DFT results

- orthorhombic Ga4Cu2YCa (#38), (110) slab, 8.9 Å film: DFT-HSE06 (remark: doubtful) density of states within about 0.2 eV of the Fermi level 0.284 states/eV per atom
- tetragonal Ni4CaSb2 (#140), (101) slab, 13.5 Å film: r2SCAN-L density of states within about 0.2 eV of the Fermi level 0.739 states/eV per atom
- cubic TlSr (#221), (110) slab, 14.2 Å film: r2SCAN+D3(BJ) density of states within about 0.2 eV of the Fermi level 0.583 states/eV per atom
- trigonal TaHfCN (#156): EV93 density of states within about 0.2 eV of the Fermi level 0.200 states/eV per atom, mean Fermi velocity 4.837 10⁵ m/s
- tetragonal SnNi2LaP (#129), (100) slab, 8.5 Å film: DFT (LDA) density of states within about 0.2 eV of the Fermi level 0.733 states/eV per atom
- Nb2V2C3 (C2/m), (110) surface, 8.7 Å film: DFT-HSE06 density of states within about 0.2 eV of the Fermi level 0.357 states/eV per atom
- UBC (Cmcm), (100) surface, 7.2 Å film: DFT-r2SCAN density of states within about 0.2 eV of the Fermi level 1.236 states/eV per atom
- orthorhombic WRuO5 (#51), (100) slab, 5.8 Å film: DFT-r2SCAN density of states within about 0.2 eV of the Fermi level 0.618 states/eV per atom
- cubic CoLaSrH6 (#216), (110) slab, 5.1 Å film: DFT-r2SCAN density of states within about 0.2 eV of the Fermi level 0.268 states/eV per atom, spin polarisation near the Fermi level 99.96 %, largest spin moment on one atom 0.873 μB
- tetragonal Nb8Ta (#139), (100) slab, 4.9 Å film: r2SCAN+SOC (remark: doubtful) density of states within about 0.2 eV of the Fermi level 0.748 states/eV per atom
- rhombohedral PtIr3 (#166), (11-20) slab, 4.1 Å film: HSE03 density of states within about 0.2 eV of the Fermi level 1.244 states/eV per atom
- rhombohedral Ir4Ru (#166), (10-11) slab, 7.0 Å film: DFT-PBEsol density of states within about 0.2 eV of the Fermi level 1.135 states/eV per atom
- monoclinic TiZrHfTe6 (#8), two-dimensional crystal, 1 layer: rev-vdW-DF2 density of states within about 0.2 eV of the Fermi level 0.364 states/eV per atom
- NbVMo2B4 (Amm2), (010) surface, 4.7 Å film: DFT-r2SCAN density of states within about 0.2 eV of the Fermi level 0.738 states/eV per atom
- tetragonal AlAg3Au4 (#123), (110) slab, 6.3 Å film: DFT-HSE06 (remark: doubtful) density of states within about 0.2 eV of the Fermi level 0.269 states/eV per atom
- tetragonal Zn2AuMg (#139), (100) slab, 4.0 Å film: DFT-r2SCAN (remark: doubtful) density of states within about 0.2 eV of the Fermi level 0.324 states/eV per atom
- rhombohedral GaCr2N (#160), (11-20) slab, 4.2 Å film: DFT-PBEsol density of states within about 0.2 eV of the Fermi level 0.784 states/eV per atom, spin polarisation near the Fermi level 31.95 %
- B2 RuV (#221): DFT-r2SCAN density of states within about 0.2 eV of the Fermi level 1.558 states/eV per atom, mean Fermi velocity 3.195 10⁵ m/s
- orthorhombic IrHf2Si2 (#71), (100) slab, 7.5 Å film: DFT-PBEsol density of states within about 0.2 eV of the Fermi level 0.715 states/eV per atom
- orthorhombic MoWGeSi3 (#63), (010) slab, 11.9 Å film: DFT-r2SCAN density of states within about 0.2 eV of the Fermi level 0.325 states/eV per atom
- tetragonal ZnPt5Rh4 (#123): r2SCAN+SOC density of states within about 0.2 eV of the Fermi level 1.320 states/eV per atom
- rhombohedral LuHCl (#166): rVV10 density of states within about 0.2 eV of the Fermi level 0.147 states/eV per atom
- Cu2AgRu, slab cut parallel to the (11-20) plane, about 8 Å thick, with Mg for the outermost Ag: DFT-PBEsol density of states within about 0.2 eV of the Fermi level 0.780 states/eV per atom, spin polarisation near the Fermi level 1.93 %, largest spin moment on one atom 0.352 μB
- Y6AlTe2 (P-62m): r2SCAN+SOC density of states within about 0.2 eV of the Fermi level 1.386 states/eV per atom